First-principles data

## CH3CCHC(CH3)O(a) → CH3CCHC(CH2)O(a) + H(a) on the Mo(110) facet
harmonic transition-state theory on RPBE//rev-vdW-DF2 results
log10 of the forward rate constant in s⁻¹ (200 °C): 6.3
log10 of the forward rate constant in s⁻¹ (300 °C): 7.4
log10 of the forward rate constant in s⁻¹ (400 °C): 8.1
log10 of the backward rate constant in s⁻¹ (300 °C, per site at unit coverages): 3.7

## magnesium oxide [Fm-3m], magnesium-site titanium (Ti_{Mg})
hybrid DFT (HSE06) results
distance from the Ti atom to its nearest neighbour, O (charge +2): 1.98 Å
displacement of the Ti atom from the lattice site (charge +2): 0.00 Å
distance from the Ti atom to its nearest neighbour, O (charge +1): 2.01 Å
displacement of the Ti atom from the lattice site (charge +1): 0.00 Å
distance from the Ti atom to its nearest neighbour, O (charge 0): 2.15 Å
displacement of the Ti atom from the lattice site (charge 0): 0.00 Å

## elementary step SiHCH3* → SiCH3* + H* on the Si-terminated (011) surface of IrSi (axes b < a < c)
r²SCAN+rVV10//rev-vdW-DF2 results
remark: the same calculation in rev-vdW-DF2 missed its lab check; the saddle has no imaginary mode on a rigid slab
activation barrier from the adsorbed reactant: 0.53 eV

## gas-phase ion-pair formation e⁻ + i-Si4H10 → SiH(SiH3)2⁻ + SiH3⁺ + e⁻
ωB97M-V//ωB97X-D3(BJ) results
remark: not checked against measurements
thermochemical threshold energy at 0 K: 8.92 eV

## *CH3CCH → *CH3C + *CH on the Al-terminated (110) facet of Al3Ti
harmonic transition-state theory on optB88-vdW//rev-vdW-DF2 results
remark: the same calculation in rev-vdW-DF2 missed its lab check on barriers
log10 of the forward rate constant in s⁻¹ (200 °C): 4.0
log10 of the forward rate constant in s⁻¹ (300 °C): 5.6
log10 of the forward rate constant in s⁻¹ (400 °C): 6.7
log10 of the backward rate constant in s⁻¹ (300 °C, per site at unit coverages): 7.1
log10 of the reaction probability per collision from the gas (300 °C): 0.0

## zinc blende aluminum phosphide [F-43m], phosphorus-site antimony (Sb_{P})
DD-RSH-CAM results
remark: not converged with the cell's size
zero phonon line (electron capture at charge +1): 2.20 eV
relaxation energy (electron capture at charge +1): 0.30 eV
mean phonon energy (electron capture at charge +1): 44 meV
lower bound on the Huang Rhys factor (electron capture at charge +1): 6.8
classical barrier to nonradiative capture (electron capture at charge +1): 3.01 eV
emission peak if radiative (electron capture at charge +1): 1.90 eV

## aqueous conversion of [CrCl2(H2O)3] (square pyramidal, quintet) to [CrCl2(H2O)4] (octahedral, quintet), water in the balanced reaction taken as liquid
ωB97M-V/SMD//B3LYP-D4 with no outer waters results
remark: not checked against measurements
standard Gibbs energy change at 25 °C: 9.3 kJ/mol

## 4H-silicon carbide, carbon-site fluorine (F_{C}), 4H polytype, charge 0, spin 1/2, on the quasi-cubic site of C, about Cs symmetry, nucleus: Si with 4 C at 1.87 to 1.89 Å, 3.33 Å from the atom with the most spin
r²SCAN on HSE06 geometries results
remark: the isotropic part lacks core polarization
isotropic ²⁹Si hyperfine coupling a: -44.6 MHz
axial ²⁹Si hyperfine coupling b (A∥ = a + 2b): -3.65 MHz